Calculated properties

HSE06 on r2SCAN+rVV10 geometries run on AbA BcB CaC AbA BcB CaC AbA BcB-stacked 8-layer WS2, stacking sequence read from the bottom up, capital letters denote anions (remark: not checked against measurements) finished: average electrostatic potential at the atoms of layer 2 relative to those of layer 1 (layers numbered from the bottom) = -41.8 mV, average electrostatic potential at the atoms of layer 3 relative to those of layer 2 (layers numbered from the bottom) = -49.1 mV, average electrostatic potential at the atoms of layer 4 relative to those of layer 3 (layers numbered from the bottom) = -49.6 mV, average electrostatic potential at the atoms of layer 5 relative to those of layer 4 (layers numbered from the bottom) = -49.7 mV, average electrostatic potential at the atoms of layer 6 relative to those of layer 5 (layers numbered from the bottom) = -49.7 mV, average electrostatic potential at the atoms of layer 7 relative to those of layer 6 (layers numbered from the bottom) = -49.6 mV
rev-vdW-DF2 with spin-orbit coupling run on 3-layer stack of MoSi2N4 in AbBcBbA BcCaCcB AbBcBbA stacking, stacking sequence read from the bottom up, capital letters denote anions (remark: not checked against measurements) finished: average electrostatic potential at the atoms of layer 2 relative to those of layer 1 (layers numbered from the bottom) = 133.6 mV, average electrostatic potential at the atoms of layer 3 relative to those of layer 2 (layers numbered from the bottom) = -133.6 mV
rev-vdW-DF2 with spin-orbit coupling run on 5-layer stack of BN in Ab Bc Ca Bc Ab stacking, stacking sequence read from the bottom up, capital letters denote anions (remark: not checked against measurements) finished: average electrostatic potential at the atoms of layer 2 relative to those of layer 1 (layers numbered from the bottom) = 163.0 mV, average electrostatic potential at the atoms of layer 3 relative to those of layer 2 (layers numbered from the bottom) = 137.1 mV, average electrostatic potential at the atoms of layer 4 relative to those of layer 3 (layers numbered from the bottom) = -137.1 mV, average electrostatic potential at the atoms of layer 5 relative to those of layer 4 (layers numbered from the bottom) = -163.0 mV
HSE06 on r2SCAN+rVV10 geometries run on 5-layer stack of MoS2 in AbA CaC BcB CaC AbA stacking, stacking sequence read from the bottom up, capital letters denote anions (remark: not checked against measurements) finished: average electrostatic potential at the atoms of layer 2 relative to those of layer 1 (layers numbered from the bottom) = 56.9 mV, average electrostatic potential at the atoms of layer 3 relative to those of layer 2 (layers numbered from the bottom) = 51.0 mV, average electrostatic potential at the atoms of layer 4 relative to those of layer 3 (layers numbered from the bottom) = -51.0 mV, average electrostatic potential at the atoms of layer 5 relative to those of layer 4 (layers numbered from the bottom) = -56.9 mV
HSE06 on r2SCAN+rVV10 geometries run on a 5-layer stack of WSe2 in AbA BcB CaC AcA CbC stacking, sites lettered from the bottom, anions in capitals (remark: not checked against measurements) finished: average electrostatic potential at the atoms of layer 2 relative to those of layer 1 (layers numbered from the bottom) = -37.1 mV, average electrostatic potential at the atoms of layer 3 relative to those of layer 2 (layers numbered from the bottom) = -45.3 mV, average electrostatic potential at the atoms of layer 4 relative to those of layer 3 (layers numbered from the bottom) = -1.2 mV, average electrostatic potential at the atoms of layer 5 relative to those of layer 4 (layers numbered from the bottom) = -51.4 mV
optB86b-vdW run on 3-layer stack of GaS in AbbA CaaC AbbA stacking, stacking sequence read from the bottom up, capital letters denote anions (remark: not checked against measurements) finished: average electrostatic potential at the atoms of layer 2 relative to those of layer 1 (layers numbered from the bottom) = 21.8 mV, average electrostatic potential at the atoms of layer 3 relative to those of layer 2 (layers numbered from the bottom) = -21.8 mV
rev-vdW-DF2 run on a stack of α-In2Se3-type In2S3 (fourfold side down), α-In2Se3-type In2S3 (fourfold side down) and α-In2Se3-type In2S3 (fourfold side up) (bottom to top) in AbBcA BaAcB AcBbA stacking, sites lettered from the bottom, anions in capitals (remark: not checked against measurements; rough, as the gap is nearly or fully closed) finished: average electrostatic potential at the atoms of layer 2 relative to those of layer 1 (layers numbered from the bottom) = -1122.4 mV, average electrostatic potential at the atoms of layer 3 relative to those of layer 2 (layers numbered from the bottom) = 82.2 mV
LDA run on stack of α-In2Se3 (fourfold side up), α-In2Se3 (fourfold side down) and α-In2Se3 (fourfold side down) (bottom to top) in AcBbA BaAcB AbBcA stacking, stacking sequence read from the bottom up, capital letters denote anions (remark: not checked against measurements; rough, as the gap is nearly or fully closed) finished: average electrostatic potential at the atoms of layer 2 relative to those of layer 1 (layers numbered from the bottom) = 165.7 mV, average electrostatic potential at the atoms of layer 3 relative to those of layer 2 (layers numbered from the bottom) = -862.8 mV
rev-vdW-DF2 with spin-orbit coupling run on a 3-layer stack of WSi2N4 in AbBcBbA BaAcAaB AbBcBbA stacking, sites lettered from the bottom, anions in capitals (remark: not checked against measurements) finished: average electrostatic potential at the atoms of layer 2 relative to those of layer 1 (layers numbered from the bottom) = 5.4 mV, average electrostatic potential at the atoms of layer 3 relative to those of layer 2 (layers numbered from the bottom) = -5.4 mV
r2SCAN+rVV10 run on 4-layer stack of H-MoTe2 in AbA BcB CbC AcA stacking, stacking sequence read from the bottom up, capital letters denote anions (remark: not checked against measurements) finished: average electrostatic potential at the atoms of layer 2 relative to those of layer 1 (layers numbered from the bottom) = -43.0 mV, interlayer charge transfer (electrons moving from layer 1 up to layer 2) = 1.43 ×10¹² cm⁻², average electrostatic potential at the atoms of layer 3 relative to those of layer 2 (layers numbered from the bottom) = 0.0 mV, interlayer charge transfer (electrons moving from layer 2 up to layer 3) = 0.00 ×10¹² cm⁻², average electrostatic potential at the atoms of layer 4 relative to those of layer 3 (layers numbered from the bottom) = 43.0 mV, interlayer charge transfer (electrons moving from layer 3 up to layer 4) = -1.43 ×10¹² cm⁻²
optB86b-vdW run on 5-layer stack of InSe in AbbA BccB CaaC AbbA BccB stacking, stacking sequence read from the bottom up, capital letters denote anions (remark: not checked against measurements) finished: average electrostatic potential at the atoms of layer 2 relative to those of layer 1 (layers numbered from the bottom) = 12.7 mV, average electrostatic potential at the atoms of layer 3 relative to those of layer 2 (layers numbered from the bottom) = -3.8 mV, average electrostatic potential at the atoms of layer 4 relative to those of layer 3 (layers numbered from the bottom) = -7.9 mV, average electrostatic potential at the atoms of layer 5 relative to those of layer 4 (layers numbered from the bottom) = -27.6 mV
HSE06 on r2SCAN+rVV10 geometries run on 3L-MoSe2 in the AbA-BcB-AbA configuration, stacking sequence read from the bottom up, capital letters denote anions (remark: not checked against measurements) finished: average electrostatic potential at the atoms of layer 2 relative to those of layer 1 (layers numbered from the bottom) = -37.3 mV, average electrostatic potential at the atoms of layer 3 relative to those of layer 2 (layers numbered from the bottom) = 37.3 mV